Simulation summary

[ωB97M-V/SMD//B3LYP-D4] the aqueous cleavage of the Si-O bond of Si(OSiH3)F2-OSiH3 (a cluster model of SiO2) by H3PO4 with H3O⁺, 3 further explicit waters, etchant at 1 mol/L, its parts already together, associative path (remark: this method missed its lab check; in ωB97M-V/SMD it lies below a neighboring minimum, so is no barrier from that side): relative Gibbs energy of TS2 (hydrogen transfer, 25 °C, separated reactants as zero) = 55.5 kJ mol⁻¹
[ωB97M-V/C-PCM//B3LYP-D4] Si–O bond-breaking step in the wet etching of SiO2 (modeled by the Si(OH)F2-OSiH3 cluster) by aqueous HF with H3PO4, associative reaction path, 1 M etchant as a preformed complex, 3 added explicit waters (remark: this method missed its lab check): relative Gibbs energy of TS2 (hydrogen transfer, 25 °C, separated reactants as zero) = 56.8 kJ mol⁻¹, Gibbs energy ΔG of the 2nd intermediate (addition complex) relative to the infinitely separated reactants at 25 °C = 44.3 kJ mol⁻¹
[PBE0-D3(BJ)/SMD//B3LYP-D4] Ge-N cleavage by aqueous OH⁻ etchant on surface-oxidized Ge nitride (surface cluster model GeF3-NH2), associative pathway, 3 additional explicit waters, etchant concentration 1 mol/L (remark: this method missed its lab check; in ωB97M-V/SMD it lies below a neighboring minimum, so is no barrier from that side): Gibbs free energy of TS2 (Ge–O bond formation) relative to the separated reactants at 25 °C = -57.6 kJ mol⁻¹
[PBE0-D3(BJ)/SMD//B3LYP-D4] aqueous-phase acidic hydrolysis of the silicon–nitrogen bond by H3O⁺ in silicon nitride modeled as the Si(NH2)3-NH2 cluster, associative pathway, 4 additional explicit waters, etchant concentration 1 mol/L (remark: this method missed its lab check; in ωB97M-V/SMD it lies below a neighboring minimum, so is no barrier from that side): relative Gibbs energy of TS2 (hydrogen transfer, 25 °C, separated reactants as zero) = -31.0 kJ mol⁻¹, ΔG‡ of TS3 (step with 2 H transfers) with respect to the separated reactants at 25 °C = -27.8 kJ mol⁻¹
[r²SCAN-D4/SMD//B3LYP-D4] H3PO4-promoted Si–N hydrolysis of the silicon nitride model cluster Si(NH2)3-NH2 in water, associative pathway, 3 additional explicit waters, etchant concentration 1 mol/L (remark: this method missed its lab check; in ωB97M-V/SMD it lies below a neighboring minimum, so is no barrier from that side): ΔG(separated reactants → TS2) at 25 °C with 2 H transfers in TS2 = -36.4 kJ mol⁻¹
[ωB97M-V/C-PCM//B3LYP-D4] aqueous-phase acidic hydrolysis of the silicon–nitrogen bond by H3O⁺ in silicon nitride modeled as the SiF3-NHSi(NH2)3 cluster, associative pathway, 3 additional explicit waters, etchant concentration 1 mol/L (remark: this method missed its lab check; in ωB97M-V/SMD it lies below a neighboring minimum, so is no barrier from that side): relative Gibbs energy of TS2 (hydrogen transfer, 25 °C, separated reactants as zero) = -24.3 kJ mol⁻¹
[r²SCAN-D4/SMD//B3LYP-D4] the aqueous oxidation of the Ga-Sb bond of Ga(OH)2(H2O)-SbH2 (a cluster model of GaSb) by Br2, 3 further explicit waters, etchant at 1 mol/L, multistep oxidation (remark: this method missed its lab check; no saddle was found, so a constrained structure stands in for it; includes the metal's uptake of water; the metal may hold too few waters): Gibbs free energy of TS2 (Sb–Br bond formation) relative to the separated reactants at 25 °C = -171.8 kJ mol⁻¹
[ωB97M-V/SMD//B3LYP-D4] Ge(OH)2F-GeH3 + HO2⁻ reaction (aqueous Ge-Ge oxidation, cluster model of Ge), multistep oxidation in 1 M etchant with 3 extra explicit solvent waters (remark: this method missed its lab check; probably too high, as this functional overestimates saddles with a long O-O bond): ΔG(TS2) vs. separated reactants (Ge–O forming, Ge–Ge and O–O breaking, 25 °C) = 60.2 kJ mol⁻¹
[ωB97M-V/C-PCM//B3LYP-D4] Si–O bond-breaking step in the wet etching of SiO2 (modeled by the Si(OSiH3)3-OSiH3 cluster) by aqueous HF with HCl, associative reaction path, 1 M etchant as a preformed complex, 3 added explicit waters (remark: this method missed its lab check; in ωB97M-V/SMD it lies below a neighboring minimum, so is no barrier from that side): relative Gibbs energy of TS2 (hydrogen transfer, 25 °C, separated reactants as zero) = 69.6 kJ mol⁻¹
[ωB97M-V/SMD//B3LYP-D4] H3PO4-promoted aqueous hydrolysis of the Si–H bond in a Si(SiH3)2(OH)-H cluster representing silicon, associative pathway, 3 additional explicit waters, etchant concentration 1 mol/L (remark: this method missed its lab check; in ωB97M-V/SMD it lies below a neighboring minimum, so is no barrier from that side): relative Gibbs energy of TS2 (hydrogen transfer, 25 °C, separated reactants as zero) = 103.9 kJ mol⁻¹
[PBE0-D3(BJ)/SMD//B3LYP-D4] aqueous HO2⁻ etch step that breaks the Zr-O bond of the ZrO2 model cluster Zr(OH)3-OZr(OH)3 but not the etchant's O-O bond, 3 additional explicit H₂O, etchant at 1 mol L⁻¹, path starting with binding of the new group at the metal center (remark: this method missed its lab check; in ωB97M-V/SMD it lies below a neighboring minimum, so is no barrier from that side; includes the metal's uptake of water; the metal may hold too few waters; forms with a further bridge, which can be much lower, were left out): relative Gibbs energy of TS2 (hydrogen transfer, 25 °C, separated reactants as zero) = -96.1 kJ mol⁻¹
[ωB97M-V/C-PCM//B3LYP-D4] the aqueous cleavage of the Si-Ge bond of SiH2(GeH3)-GeH3 (a cluster model of SiGe) by NH2O⁻, 3 further explicit waters, etchant at 1 mol/L, associative path (remark: this method missed its lab check; no saddle was found, so a constrained structure stands in for it; in ωB97M-V/SMD it lies below a neighboring minimum, so is no barrier from that side): G(TS2) − G(separated reactants) for the Si–Ge bond-breaking step at 25 °C = -1.7 kJ mol⁻¹